Computed values

crystal & symmetry & functional & remark & result \\
\hline
Ga3AlBN5 & R3m & r²SCAN & - & hole mass (harmonic mean over directions) 0.581 m_e \\
B1 In2 N5 Y2 & R$\bar{3}$m & GGA-PBEsol & - & hole mass (harmonic mean over directions) 0.646 m_e \\
Au1 K3 O2 Rb2 Te1 & Pmm2 & GGA-PBEsol & doubtful & hole mass (harmonic mean over directions) 1.935 m_e \\
K2Na2GeO4 & C2/m & TASK & doubtful & hole mass (harmonic mean over directions) 3.080 m_e \\
Cl1 Cs1 F2 & R$\bar{3}$m & r2SCAN+D4 & doubtful & hole mass (harmonic mean over directions) 4.212 m_e \\
Pb1 S2 Se1 Sn2 & Cmc2$_{1}$ & GGA-PBEsol & - & hole mass (harmonic mean over directions) 0.263 m_e \\
Ca1 Mg2 S3 & P$\bar{3}$m1 & OFR2 & - & hole mass (harmonic mean over directions) 0.546 m_e \\
AlGa3Se4Te2 & Cm & r²SCAN & - & hole mass (harmonic mean over directions) 0.833 m_e \\
Cd5 S2 Te3 & Imm2 & r²SCAN & - & hole mass (harmonic mean over directions) 0.438 m_e \\
Cs1 F1 H2 Mg1 & P4/mmm & GGA-PBEsol & - & hole mass (harmonic mean over directions) 0.574 m_e; shear modulus (Hill average) 33.46 GPa; Young's modulus (Hill average) 80.08 GPa; elastic constant C11 66.41 GPa; elastic constant C12 27.69 GPa \\
CdInAlSe3Te & P1 & PBEsol+D3(BJ) & - & hole mass (harmonic mean over directions) 0.282 m_e \\
NaVOBr3Cl & P1 & rVV10 & doubtful & hole mass (harmonic mean over directions) 1.701 m_e \\
Ba1 Rb2 Se4 Th1 & P2/m & TASK & doubtful & hole mass (harmonic mean over directions) 0.915 m_e \\
CuAgTe4O10 & P-1 & r2SCAN+D3(BJ) & - & hole mass (harmonic mean over directions) 1.522 m_e; shear modulus (Hill average) 25.31 GPa; Young's modulus (Hill average) 63.91 GPa; largest spin moment on one atom 0.642 μB; Poisson's ratio (Hill average) 0.262 \\
Ag1 Al1 Se4 Si1 & I$\bar{4}$ & LDA & - & hole mass (harmonic mean over directions) 0.995 m_e \\
Br2 Cl1 I3 Rb2 Zr1 & Cm & mBEEF & doubtful & hole mass (harmonic mean over directions) 1.291 m_e \\
ZnPbHg2SeTe3 & Pmm2 & r²SCAN & doubtful: the gap is so narrow that the bands may be inverted & hole mass (harmonic mean over directions) 0.543 m_e \\
In1 La1 Se2 & R3m & rVV10 & - & hole mass (harmonic mean over directions) 0.321 m_e \\
Ca1 S4 Sr3 & P4/mmm & MVS & - & hole mass (harmonic mean over directions) 0.581 m_e \\
Cu2 O3 & Fdd2 & r2SCAN+D4 & doubtful & hole mass (harmonic mean over directions) 6.922 m_e \\
CaZrP2O8 & C2/m & r²SCAN & doubtful & hole mass (harmonic mean over directions) 3.557 m_e \\
Al1 Li1 Se2 & P$\bar{4}$m2 & LDA & - & hole mass (harmonic mean over directions) 0.688 m_e \\
Zr2Ta5NbO12 & P1 & r²SCAN & - & hole mass (harmonic mean over directions) 2.520 m_e; highest zone-centre vibration of the computed cell 779.8 cm⁻¹; energy of mixing from ZrNb3O6 and ZrTa3O6 in the R-3 structure -1.912 meV/atom \\
K1 N3 & P4/mmm & LDA & - & hole mass (harmonic mean over directions) 1.619 m_e \\